Simulation summary

r2SCAN+rVV10 run on Mo(110) (clean), band of the symmetric C-H stretch of CH3 bonded to C (one mode per cell) at the reacting site after the step EtSH → SEt* + H* (EtSH dissociates at a bond to H), 1.1 nm² cell (remark: not checked against measurements; the product may have lower forms) finished: infrared intensity (per cell, field normal to the surface) = 4.4 km/mol
hybrid DFT (HSE06) run on silicon vacancy (V_Si) in the vicinity of the Si(001)-Al2O3 interface, 3.0 Å into the Si from interface 2, the lower (001) face of Si against Al2O3, at a site bonded to 4 Si (remark: one site in one model; a broken-symmetry spin state; this method missed its lab check) finished: transition level above valence band of Si (0/-1) = 0.69 eV, transition level below conduction band of Si (0/-1) = 0.44 eV, transition level above valence band of amorphous Al2O3 (0/-1) = 4.10 eV, transition level below conduction band of amorphous Al2O3 (0/-1) = 1.33 eV
RPBE//rev-vdW-DF2 run on reaction 1/4 ZrSi2(s) + SiH3Cl(g) → 3/2 Si(s) + 1/4 ZrCl4(g) + 3/2 H2(g) (remark: this method missed its lab check, putting depositions too far uphill) finished: electronic reaction energy = -0.22 eV, reaction free energy with each gas at 1 bar (200 °C) = -0.58 eV, reaction free energy with each gas at 1 bar (300 °C) = -0.64 eV, reaction free energy with each gas at 1 bar (400 °C) = -0.71 eV
r2SCAN on HSE06 geometries run on HfO4Zr [Pc, No. 7], Pt atom occupying a Hf lattice site, polar orthorhombic phase, Hf and Zr in alternate (001) planes, charge -1, spin 1/2, about C1 symmetry, nucleus: O with 1 Hf at 2.03 Å and 2 Zr at 2.03 to 2.13 Å, 2.81 Å from the atom with the most spin (remark: in a test radical the isotropic part was over 25% off the all-electron value) finished: isotropic ¹⁷O hyperfine coupling a = -16.7 MHz, axial ¹⁷O hyperfine coupling b (A∥ = a + 2b) = -3.02 MHz
r2SCAN on HSE06 geometries run on α-Al2O3 [R-3c, No. 167], Ca-H pair (Ca_Al–H_i), charge +1, spin 1/2, about C1 symmetry finished: net spin on all the Al atoms = -0.01 electrons, net spin on all the Ca atoms = 0.02 electrons, net spin on all the H atoms = 0.00 electrons, net spin on all the O atoms = 1.00 electrons
HISS run on molecular O2 at an interstitial site in a-In-Zn-O (In:Zn atomic ratio 1:2) (remark: a learned potential made the glass; not checked against measurements, and a related check on crystals missed) finished: standard deviation over sites beside voids of the transition level (0/-2) = 0.26 eV, standard deviation over sites beside voids of the transition level (0/-1) = 0.52 eV
HSE06 ΔSCF on r2SCAN geometries run on amorphous In-Ga oxide (In:Ga = 1:5), nearest metal to an H on metal at an O vacancy holding one H (charge -1; with two electrons trapped on metals) (remark: not checked against measurements; a learned potential made the glass; without the cell's charged background, about 0.2 eV higher per unit of positive charge; some sites may ionize in a larger cell; some sites include a lasting rearrangement of the glass; most sites are probably less stable than at charge +1) finished: core-level Ga 2p binding-energy shift (relative to its element's mean in the defect-free film, mean over 22 sites where that is Ga) = -0.25 eV, core-level Ga 2p binding-energy shift (relative to its element's mean in the defect-free film, lowest of 22 sites where that is Ga) = -1.06 eV, core-level Ga 2p binding-energy shift (relative to its element's mean in the defect-free film, highest of 22 sites where that is Ga) = 0.56 eV, core-level Ga 2p binding-energy shift (relative to its element's mean in the defect-free film, mean over the 11 sites where it's bonded to 3 O and 1 H) = -0.27 eV, core-level Ga 2p binding-energy shift (relative to its element's mean in the defect-free film, mean over the 10 sites where it's bonded to 4 O and 1 H) = -0.17 eV
RPBE on rescaled rev-vdW-DF2 geometries run on nitrogen diffusion toward the stepped Ru(10-15) surface from below, the most weakly bound atom of an adsorbed layer of 4.9 N atoms/nm² (5 per cell), with the others left on the surface, from its most stable site 2.15 to 4.3 Å deep to that up to 2.15 Å deep (remark: not checked against measurements; not the effective barrier, as the route passes a lower minimum that would trap the atom) finished: energy of the saddle point relative to the starting site (without zero-point energy) = 1.04 eV